Q: What does HSE06 give for a Gd atom occupying an Y lattice site (GdY) in rhombohedral FOY (remark: the carriers may be the host's own; a charge may not be stable; the host's gap may be too narrow; 4f levels left out)?
A: The (0/1-) level relative to the valence band maximum is 6.26 eV and the (0/1-) level's depth below the conduction band minimum is 0.37 eV.

Q: What does r2SCAN with HSE06 band edges give for interstitial Ni in rutile SnO2 (P42/mnm) (remark: a lower state may be missing; less sure for a partly filled d or f shell; an unsure finite-size correction; the host's gap may be too narrow)?
A: The (3+/2+) level relative to the valence band maximum is 0.82 eV and the (3+/2+) level's depth below the conduction band minimum is 2.04 eV.

Task: estimate the DD-r2SCAN result for a Ca atom occupying a Hf lattice site (CaHf) in monoclinic HfO<sub>2</sub> (P2<sub>1</sub>/c) (total magnetic moment 0 μB for q = 0 and 1 μB for q = -1, metastable configuration at q = -1) (remark: one charge is never the lowest (negative U)).
Answer: (0/1-) level relative to the valence band maximum 1.81 eV and (0/1-) level's depth below the conduction band minimum 4.77 eV

Task: estimate the rev-vdW-DF2 result for Si on N's site in free-standing monolayer h-BN (remark: such values missed their lab check).
Answer: (1+/0) level relative to the valence band maximum -0.20 eV, (+1/0) charge transition level relative to the vacuum level -6.17 eV, (0/1-) level relative to the valence band maximum 2.38 eV and (0/-1) charge transition level relative to the vacuum level -3.60 eV

Q: What does r2SCAN+rVV10 + spin-orbit coupling give for in-layer Se_int in 2H-WSe<sub>2</sub> (free-standing monolayer, ε<sub>xx</sub> = ε<sub>yy</sub> = +4%) (remark: such values missed their lab check)?
A: The (2+/1+) level relative to the valence band maximum is -0.59 eV, the (2+/1+) level's depth below the conduction band minimum is 1.55 eV and the (+2/+1) charge transition level relative to the vacuum level is -5.85 eV.

Task: estimate the r2SCAN with HSE06 band edges + a polaron self-interaction correction result for a Na atom occupying an Al lattice site (NaAl) in Al<sub>7</sub>N<sub>8</sub>Sc (Cm) (atomically ordered alloy, substitution at the 2a Wyckoff site, 4 neighbouring N atoms, average site–N distance 1.91 Å) (remark: a lower state may be missing; the host's gap may be too narrow).
Answer: (1-/2-) level relative to the valence band maximum 2.10 eV and (1-/2-) level's depth below the conduction band minimum 3.25 eV

Q: What does PBEsol on r2SCAN geometries give for an isolated Sn atom dissolved in a-SiOₓ of composition x = 1.5 (mean over the most stable site of each cell) (remark: not checked against measurements; the glass is a bond-switching model)?
A: The (2+/1+) level relative to the valence band maximum is 0.21 eV.

Q: What does HSE06 give for a W atom occupying a Zr lattice site (WZr) in O<sub>2</sub>Zr (Pca2<sub>1</sub>) (remark: spin-orbit coupling matters here, and is left out; less sure for a partly filled d or f shell; the host's gap may be too narrow)?
A: The (2+/1+) level relative to the valence band maximum is 3.13 eV, the (2+/1+) level's depth below the conduction band minimum is 2.40 eV, the (1+/0) level relative to the valence band maximum is 3.47 eV, the (1+/0) level's depth below the conduction band minimum is 2.06 eV, the (0/1-) level relative to the valence band maximum is 4.66 eV and the (0/1-) level's depth below the conduction band minimum is 0.87 eV.

Q: What does HSE06 give for Si at an interstitial site (Si<sub>i</sub>) in SeZn (remark: a lower state may be missing; the guest may have taken a host atom's site; the host's gap may be too narrow; this method missed its lab check)?
A: The (4+/2+) level relative to the valence band maximum is 0.60 eV and the (4+/2+) level's depth below the conduction band minimum is 1.82 eV.

Q: What does DD-RSH-CAM give for a Cr atom occupying an Al lattice site (CrAl) in Al<sub>7</sub>GaN<sub>8</sub> (Cm) (ordered compound, not a random alloy, Wyckoff site 4b, 4 × N at d<sub>avg</sub> = 1.89 Å) (remark: less sure for a partly filled d or f shell; a charge may not be stable; this method missed its lab check)?
A: The (1-/2-) level relative to the valence band maximum is 5.95 eV and the (1-/2-) level's depth below the conduction band minimum is 0.04 eV.

Q: What does G₀W₀@r2SCAN + r2SCAN relaxation energies give for O at an interstitial site (O<sub>i</sub>) in sellaite (F<sub>2</sub>Mg) (remark: a lower state may be missing; the guest may have taken a host atom's site; the host's gap may be too narrow; not converged with the cell's size; not checked against measurements)?
A: The (1-/2-) level relative to the valence band maximum is 8.03 eV.

Task: estimate the DD-RSH-CAM + a hydrogenic model with r2SCAN's band mass result for Si on Ga's site in zinc-blende GaSb (F-43m) (remark: an unsure finite-size correction; spin-orbit coupling matters here, and is left out; not converged with the cell's size; this method missed its lab check).
Answer: (1+/0) level relative to the valence band maximum 1.01 eV and (1+/0) level's depth below the conduction band minimum 0.00 eV